First-principles data

Compound; Space group; Case; Theory; Result; observed
AgO; #131; +1.6% biaxial strain in the (001) plane, other dimensions held; PBEsol; lowest zone-center optical phonon frequency (negative if imaginary) 121.5 cm-1; -
AlB2-type B2Sc; #191; +2% uniaxial strain along [11-20], other dimensions held; PBEsol; lowest zone-center optical phonon frequency (negative if imaginary) 415.4 cm-1; -
Hg3STe2; #164; -; SevenNet-l3i5 (machine-learned potential); lowest zone-center optical phonon frequency (negative if imaginary) -91.17 cm-1; -
ReW; #65; -; PBE; lowest zone-center optical phonon frequency (negative if imaginary) 99.63 cm-1; -
Ge3O8Sn; #65; -3% uniaxial strain along [001]; PBE; lowest zone-center optical phonon frequency (negative if imaginary) 124.7 cm-1; -
AlInO3; #12; -; MACE-MPA-0+D3(BJ) (machine-learned potential); lowest zone-center optical phonon frequency (negative if imaginary) 74.39 cm-1; -
B6Mo5; #65; -; PBEsol; lowest zone-center optical phonon frequency (negative if imaginary) 116.8 cm-1; -
InO3Sc; #146; -; PBE; lowest zone-center optical phonon frequency (negative if imaginary) 116.5 cm-1; -
AgAuPd2; #12; -; EAM (force field); lowest zone-center optical phonon frequency (negative if imaginary) 72.98 cm-1; -
Ba2MoO6Pb; #123; -; MACE-MPA-0 (machine-learned potential); lowest zone-center optical phonon frequency (negative if imaginary) -67.64 cm-1; -
CoNiPtSi6; #107; -; PET-OMat-S (machine-learned potential); lowest zone-center optical phonon frequency (negative if imaginary) 89.19 cm-1; -
AlTi; #187; +2% biaxial strain in the (0001) plane, other dimensions held; LDA; lowest zone-center optical phonon frequency (negative if imaginary) 179.2 cm-1; -
As4Ga8NP3; #160; -; r2SCAN; lowest zone-center optical phonon frequency (negative if imaginary) 64.56 cm-1; -
Cl2Mg; #225; -; PBE+D3(BJ); "lowest zone-center optical phonon frequency (negative if imaginary) 115.3 cm-1; mean high-frequency relative permittivity 3.332; n_avg (long-wavelength limit, mean over directions) 1.825; ne − no 0.000"; Cl2Mg (R-3m): refractive index = 1.675 (at 589 nm)
Sr2LaIn; Fm-3m; -; PBEsol; lowest zone-center optical phonon frequency (negative if imaginary) 48.68 cm-1; -
ClK2N; #187; -; PET-MAD-S 1.6 (machine-learned potential); lowest zone-center optical phonon frequency (negative if imaginary) 48.20 cm-1; -
HgMgSeTe; #123; -; PET-OMat-S (machine-learned potential); lowest zone-center optical phonon frequency (negative if imaginary) -39.16 cm-1; -
Ga3P2As; P3m1; -; PBEsol; lowest zone-center optical phonon frequency (negative if imaginary) 61.34 cm-1; -
CdHgTe2; #160; -; Stillinger-Weber (force field); lowest zone-center optical phonon frequency (negative if imaginary) 45.36 cm-1; -
SeTeW; #164; -; rev-vdW-DF2; lowest zone-center optical phonon frequency (negative if imaginary) 22.73 cm-1; -
M'-O4TaY; #13; -; r2SCAN; lowest zone-center optical phonon frequency (negative if imaginary) 119.6 cm-1; -
rock salt InN; -; +0.8% uniaxial strain along [001]; GFN1-xTB (tight binding); lowest zone-center optical phonon frequency (negative if imaginary) 237.4 cm-1; -
N7Ti4V3; #12; -; GFN1-xTB (tight binding); lowest zone-center optical phonon frequency (negative if imaginary) 92.01 cm-1; -
Co8TaTi3; #160; -; PET-OMat-S (machine-learned potential); lowest zone-center optical phonon frequency (negative if imaginary) 33.82 cm-1; -